A Si atom (bonded to 1 O at 1.67 Å, 1 N at 1.78 Å and 2 Si at 2.37 to 2.40 Å; 0.7 Å into the Si from the interface) in a stack of Si(001)–Si4O5N2 interface was studied in r²SCAN ΔSCF on HSE06 geometries (remark: atoms' shifts narrowly missed their lab check; one small model of the interface; the frozen core made Si's shifts 12% too large in test molecules), where its E_B − ⟨E_B⟩ for Si 2p (average taken inside the Si layer) equals 1.89 eV.
An O atom (bonded to Ru, and to Ga of the surface) of intact adsorbed RuO4 on bare, unpassivated amorphous InGaZnO4 (surface coverage 0.86 nm⁻²) was studied in PBEsol ΔSCF on r²SCAN+rVV10 geometries (remark: its lab check passed, but had no case like this; one small patch, and a learned potential made the glass; less sure, as electrons probably drifted into a level that the hole pulls down), where its O 1s BE (vs. E_vac of the adsorbate-free surface, one-point calibration to experiment) equals 536.45 eV and its O 1s binding energy shift relative to the substrate peak equals 0.36 eV.
One impact of a neutral 6.8 eV Xe atom on Pt(111) without adsorbates (incident angle 30° (0° = normal), undeflected path 1.24 Å from one Pt and 1.32 Å from a second, both in the topmost layer, sample at 0 K) was studied in r²SCAN molecular dynamics (remark: not checked against measurements; one trajectory, not a mean), where its exit energy of the reflected Xe equals 3.37 eV, its reflected Xe energy as a percentage of its incident energy equals 49.5 %, its angle of emergence of the backscattered Xe from the normal equals 58 deg and its angle between the incoming and outgoing velocity vectors of the reflected xenon equals 92 deg.
zinc-blende-type Al0.67Sc0.33N alloyed with La at a cation fraction of 12.5% (relaxed lattice parameters and positions (zero stress), one Al26Sc16La6N48 SQS, no configurational averaging) was studied in r2SCAN (remark: not checked against measurements), where its total energy difference with respect to the wurtzite phase equals 119.5 meV per formula unit.
Within r2SCAN, near-interface O vacancy in HfO2/Si(001) (1.1 Å into the amorphous HfO2 from interface 1, the upper (001) face of Si against HfO2, total charge +1, reaction: H in the O vacancy → the vacancy + H on a nearby anion) (remark: one path at one site in one model; the products have a lower arrangement; not checked against measurements) is found to have a reverse reaction barrier of 1.06 eV and a ΔE_rxn of 0.45 eV.
Within a collision-limit estimate on ωB97M(2)//PBE0-D3(BJ), the gas-phase reaction GeCl3(OAc) → GeCl3 + OAc (remark: not checked against measurements) is found to have a log10 k_∞ (s⁻¹), upper bound, 200 °C of -21.8, a log10 k_∞ (s⁻¹), upper bound, 300 °C of -14.6 and a log10 k_∞ (s⁻¹), upper bound, 400 °C of -9.5.
the aqueous cleavage of the Sb-O bond of Sb(OH)2-OSb(OH)2 (a cluster model of the native oxide of a III-V compound of Sb) by HF with H3O⁺ (microsolvated by 3 additional H2O, c(preassociated etchant) = 1 mol/L, competing associative path, not the lowest path found) was studied in r²SCAN-D4/SMD//B3LYP-D4 (remark: this method missed its lab check; rough, as a constrained structure stands in for a saddle), where its Gibbs energy of activation at 25 °C taken as the largest increase from the reactants or any preceding minimum equals 23.6 kJ mol⁻¹.
the surface reaction SiH2F2* → SiH2F* + F* on the Ni-terminated δ-Ni2Si(100) surface (axes b < a < c) was studied in rev-vdW-DF2 (remark: not checked against measurements), where its reaction energy at infinite separation of the adsorbed species equals 0.42 eV.
Within ωB97M-V//ωB97X-D3(BJ), the OH⁻ + NbO2 fragmentation channel in DEA to gaseous NbO2(OH) (remark: not checked against measurements) is found to have a thermochemical threshold at 0 K of 3.31 eV.
Mo(CO)6 adsorbed on a full inhibitor layer of pyridine (bound by pyridine → C5H4N* + ½ H2; 4.7 per nm²) on clean (110) facet of W (1.48 nm² supercell) was studied in r²SCAN+rVV10, where its minimum interatomic distance between O of the adsorbed molecule and H of the inhibitor layer equals 2.46 Å, its vertical distance of the precursor's Mo above the undisturbed layer's highest heavy atom equals 3.1 Å and its adsorbate net charge from Bader analysis equals -0.07 e.
Within PBE0-D3(BJ)/SMD//B3LYP-D4, the aqueous cleavage of the In-O bond of In(OH)2(H2O)-OSi(OH)3 (a cluster model of a silicate of In) by F⁻ (3 further explicit waters, etchant at 1 mol/L, a path on which the metal first binds the new group) (remark: this method missed its lab check; includes the metal's uptake of water; the metal may hold too few waters; forms with a further bridge, which can be much lower, were left out) is found to have a ΔG of the reactant complex vs. separated reactants (25 °C) of -16.9 kJ mol⁻¹, a first transition-state free energy referenced to the reactants at infinite separation (indium–fluorine bond formation, 25 °C) of 1.2 kJ mol⁻¹, a free energy of intermediate 1 (bond not yet cleaved, new ligand other than water bound to the metal) at 25 °C with respect to the separated reactants of -29.2 kJ mol⁻¹, a Gibbs free energy of TS2 (2 H transfers) relative to the separated reactants at 25 °C of -0.7 kJ mol⁻¹, a ΔG of the second intermediate vs. separated reactants (bond intact, new ligand other than H2O on the metal, 25 °C) of -14.2 kJ mol⁻¹ and a Gibbs free energy of TS3 (In-O bond cleavage) relative to the separated reactants at 25 °C of -0.6 kJ mol⁻¹.
Within ωB97M-V//ωB97X-D3(BJ), GeCl3⁻(g) → GeCl2(g) + Cl⁻(g) (remark: not checked against measurements) is found to have an energy change on dissociation at 0 K of 2.17 eV.
Within rev-vdW-DF2, Al(C2H5)3Br adsorbed on Al-terminated Al3Ta(110) is found to have a shortest adsorbate-to-substrate Br–Al bond distance of 2.54 Å, a shortest adsorbate-to-substrate C–Al bond distance of 2.55 Å, a d_Al–Br of the adsorbed species of 2.57 Å, a longest Al-C bond length in the adsorbate of 2.03 Å and a largest C-C bond length inside the adsorbate of 1.54 Å.
Within harmonic transition-state theory on r²SCAN+rVV10//rev-vdW-DF2, the reaction CCH2CHC* + O* → CCHCHC* + OH* on the Rh(211) surface (remark: the same calculation in rev-vdW-DF2 missed its lab check on barriers; the slab's lower magnetic state isn't used) is found to have a log10(k_f/s⁻¹) at 200 °C, per site at unit coverages of 4.3, a log10(k_f/s⁻¹) at 300 °C, per site at unit coverages of 5.9, a log10(k_f/s⁻¹) at 400 °C, per site at unit coverages of 6.9 and a 300 °C reverse rate constant per site at unit coverages, log10(k/s⁻¹) of 0.8.
Within r2SCAN, S at the fcc Ir Σ9 (114)[1-10] symmetric tilt GB (on the Ir site under the strongest compression, 1 solute/1.25 nm²) (remark: this method missed its lab check) is found to have a segregation energy relative to a substitutional site in bulk Ir (negative = favorable segregation) of -0.71 eV.
Within r2SCAN, a Ga atom (bonded to 4 O; to 5 O without the defect; 3.61 Å from the defect) at an O vacancy holding two H (charge 0; as two H on metals; the missing O was bonded to 2 In, 1 Ga and 1 Zn; nearest metals In at 1.6 Å, Ga at 1.8 Å, Zn at 2.7 Å, In at 3.3 Å and Ga at 3.8 Å) in amorphous In-Ga-Zn oxide (In:Ga:Zn = 1:3:2) (remark: such values missed their lab check; a learned potential made the glass; the structure isn't a minimum in HSE06; includes a lasting rearrangement of the glass) is found to have a ⁷¹Ga quadrupolar coupling constant C_Q of -14.5 MHz and an EFG tensor asymmetry of 0.88.
Within r²SCAN+rVV10, diethylzinc adsorbed on a full inhibitor layer of (dimethylamino)trimethylsilane (bound by SiMe3(NMe2) → SiC5H14N* + ½ H2; 2.0 per nm²) on clean (110) facet of Mo (1.54 nm² supercell) (remark: the adsorbed precursor has a lower state, perhaps behind a barrier; the inhibitors move aside, over an unknown barrier) is found to have a closest Zn···Mo contact, Zn of the molecule to Mo of the surface of 2.61 Å, a vertical distance of the precursor's Zn above the undisturbed layer's highest heavy atom of -2.7 Å and an adsorbate net charge from Bader analysis of -0.53 e.
Within transition-state theory on rev-vdW-DF2//r²SCAN+rVV10, the reaction H(g) + Cl* → HCl(g) (abstraction by a radical) at a surface Si atom on Cl-passivated Si(001)-(2×1) with one Ge atom immediately below the reaction site (2.36 nm² surface cell) (remark: r2SCAN+rVV10 missed its lab check on barriers) is found to have a log rate (base 10, s⁻¹ per free site) with the gas at 1 Torr as the initial state, at 400 °C of 5.3 and a log rate (base 10, s⁻¹ per free site) with the gas at 1 Torr as the initial state, at 600 °C of 5.4.
the Si-terminated tetragonal WSi2(112) surface with one Si atom at 4.4 Å depth replaced by I was studied in r²SCAN+rVV10 on rescaled rev-vdW-DF2 geometries (remark: the same calculation in rev-vdW-DF2 missed its lab check on pure metals), where its I_Si defect formation energy with chemical potentials fixed by gas-phase HI minus ½ H2 for I and the elemental solid for Si equals 4.57 eV.
Within CCSD(T)//ωB97X-D3(BJ), CoCl⁻ formation by electron attachment to gas-phase CoHCl with loss of a neutral hydrogen atom (remark: not checked against measurements) is found to have a thermochemical threshold at 0 K of 1.28 eV.
A C atom (in C9H24HfN3; bonded to 3 H and C; one of 3 alike) of the adsorbed product of the step O-H* + Hf(NEtMe)4 → O-Hf(NEtMe)3* + HNEtMe on hydroxylated α-Al2O3(0001) slab carrying 15.3 bridging OH groups per square nanometer of surface (surface coverage 0.73 nm⁻²) was studied in r²SCAN ΔSCF on r²SCAN+rVV10 geometries (remark: not checked against measurements; the product may have lower forms), where its C 1s binding energy shift relative to C bonded to 3 H and one C in gas-phase Hf(NEtMe)4 equals -1.43 eV, its initial-state part of the C 1s shift (relative to C bonded to 3 H and C in gaseous Hf(NEtMe)4) equals -0.64 eV and its final-state (screening) part of the C 1s shift (relative to C bonded to 3 H and C in gaseous Hf(NEtMe)4) equals -0.79 eV.
An O atom (bonded to 4 In; 3.31 Å from the defect) at interstitial H (charge -1; as a hydroxyl; nearest metals Zn at 2.7 Å, In at 2.7 Å, In at 2.8 Å, Zn at 2.8 Å and In at 3.0 Å) in amorphous In-Zn mixed oxide with a molar In-to-Zn ratio of 1:1 was studied in LAK on r²SCAN geometries (remark: such values missed their lab check; a learned potential made the glass; it may ionize in a larger cell; metals trap two of the electrons, and in HSE06 such forms are almost never as stable as charge +1; includes a lasting rearrangement of the glass), where its oxygen-17 quadrupolar coupling C_Q equals 1.75 MHz.
Within PBE0-D3(BJ)/SMD//B3LYP-D4, the aqueous cleavage of the Si-O bond of SiH(OH)2-OSiH3 (a cluster model of hydrogen silsesquioxane) by acid hydrolysis with H3O⁺ (3 further explicit waters, etchant at 1 mol/L, associative path) (remark: this method missed its lab check; the change with temperature is unreliable; probably too high, as the hydronium must stay beside the bond) is found to have a log10(k_Eyring/s⁻¹) per bond at 80 °C with 1 mol/L etchant of -1.2 and a log10(k_Eyring/s⁻¹) per bond at 160 °C with 1 mol/L etchant of -0.5.
a Si dangling bond (backed by two Ge and one Si) with B in place of the Si near the interface of HfO2/SiO2 on Si0.75Ge0.25(001) strained to Si (0.6 Å into the Si0.75Ge0.25 from interface 4, lower (001) face of Si0.75Ge0.25 against SiO2) was studied in HSE06 (remark: one site in one model), where its integrated spin density in charge state 0 equals 0.00 Bohr magnetons, its minimum bond length at the B atom (B–Ge bond), charge state 0 equals 2.046 Å and its IAO partial charge on B (charge state 0) equals -0.39 e.